DFT results

- AgCuAl2Te4 [I-42m]: HSEsol calculated band gap 1.40 eV
- Nb3Pd2 [I4/mmm], (101)-oriented surface, 8.3 Å slab: HISS calculated band gap 0.00 eV
- Co3PtPd2 [C2/m], (100)-oriented surface, 10.9 Å slab: HSE12s calculated band gap 0.00 eV
- SrNi4Ga2 [I4/mcm], (101)-oriented surface, 13.1 Å slab: MS0 calculated band gap 0.00 eV
- Mg2NiSi [P63/mmc], (11-20) surface, 8.2 Å film: DFT-HSE06 calculated band gap 0.00 eV
- WFe2Ni [I-4m2], (100)-oriented surface, 3.6 Å slab: DFT-HSE06 calculated band gap 0.00 eV
- Ti2NbCo3 [Imma]: MS-PBEl calculated band gap 0.00 eV
- Pt2Ni3 [I4/mmm], (110) surface, 5.7 Å film: DFT-HSE06 calculated band gap 0.00 eV